{"formula": "ZrNi2Cu", "sg": "I4/mmm", "case": "(100) surface, 7.6 Å film", "xc": "DFT-PBEsol", "surface energy [J/m²]": 2.23}
{"formula": "NbCr", "sg": "Pm-3m", "xc": "DFT-r2SCAN", "volume [Å³ per atom]": 14.7}
{"formula": "ZrRu₂Si₂", "case": "(100)-oriented film, about 8 Å thick (on the ordered crystal's own axes)", "xc": "DFT-HSE06", "density of states within about 0.2 eV of the Fermi level [states/eV per atom]": 0.375}
{"formula": "MnRhTe", "case": "(110)-oriented film, about 11 Å thick (on the ordered crystal's own axes)", "xc": "DFT-r2SCAN", "density of states within about 0.2 eV of the Fermi level [states/eV per atom]": 0.452, "spin polarisation near the Fermi level [%]": 65.40, "largest spin moment on one atom [μB]": 4.212}
{"formula": "Rb2NiH4", "sg": "I4/mmm", "xc": "DFT-PBEsol", "shear modulus (Hill average) [GPa]": 7.13, "Young's modulus (Hill average) [GPa]": 18.49, "elastic constant C11 [GPa]": 21.87, "elastic constant C12 [GPa]": 10.52, "elastic constant C13 [GPa]": 10.37}
{"formula": "K₆O₂Se", "sg": "P-31m", "case": "(11-20) facet, 13.8 Å film", "xc": "HISS+SOC", "remark": "doubtful: it includes the strain energy of another functional's geometry", "surface energy [J/m²]": 0.27}
{"formula": "Pd₃AgZn", "sg": "C2/m", "xc": "DFT-r2SCAN", "lattice constant a [Å]": 14.82, "lattice constant b [Å]": 2.889, "lattice constant c [Å]": 7.234}
{"formula": "GaB₂P₃", "sg": "P3m1", "case": "Mg-for-Ga substitution (site 1 of 2), 1 in 8", "xc": "r²SCAN+D3(BJ)+SOC", "substitution energy [eV]": 0.13}
{"formula": "Pr₂O₂Te", "sg": "I4/mmm", "xc": "DFT-HSE06", "largest spin moment on one atom [μB]": 1.871}
{"formula": "TiRuFeAl", "sg": "F-43m", "xc": "MACE-MPA-0 (machine-learned potential)", "lowest optical phonon at the zone centre (negative if imaginary) [cm⁻¹]": 213.3}
{"formula": "ordered YGa₁.₅Al₁.₅", "sg": "R-3m", "case": "(10-11) facet, 10.4 Å film", "xc": "r²SCAN+rVV10", "work function [eV]": 3.61}
{"formula": "HInO₂", "sg": "P2₁3", "case": "Cd-for-In substitution, 1 in 8", "xc": "DFT-r2SCAN", "net spin moment of the cell [μB]": 1, "largest spin moment on one atom [μB]": 0.139}
{"formula": "KMnCl3", "sg": "P21/m", "experimental value": "KMnCl3 (α, Pnma): ordered moment = 4.6 μB (for Mn)", "xc": "DFT-PBEsol", "remark": "not the ground state", "shear modulus (Hill average) [GPa]": 5.18, "Young's modulus (Hill average) [GPa]": 13.70, "largest spin moment on one atom [μB]": 4.284, "Poisson's ratio (Hill average)": 0.322, "longitudinal speed of sound in a polycrystal [km/s]": 2.999, "transverse speed of sound in a polycrystal [km/s]": 1.537}
{"formula": "Fe₃Pt₄In", "sg": "Pmmm", "xc": "DFT-r2SCAN", "density of states within about 0.4 eV of the Fermi level [states/eV per atom]": 0.568, "spin polarisation near the Fermi level [%]": -55.03, "largest spin moment on one atom [μB]": 3.334}
{"formula": "Cu3Au-type VPt₃", "experimental value": "saturation moment per atom = 0.0253 μB (Cu3Au type, atomically ordered)", "xc": "DFT-HSE06", "magnetic moment [μB per atom]": 0.43}
{"formula": "CaScPt₂Ga₂", "sg": "P-3m1", "case": "Mg-for-Sc substitution, 1 in 6", "xc": "DFT-PBEsol", "substitution energy [eV]": 1.07}